First-principles data

[HSE06+BSE] tin tetrafluoride (SnF4) (space group I-43m): binding energy Eb of the lowest-energy direct exciton = 1.405 eV, excitation energy of the lowest-lying bright excitonic state = 4.102 eV, index of refraction at 589 nm (excitons included) = 1.606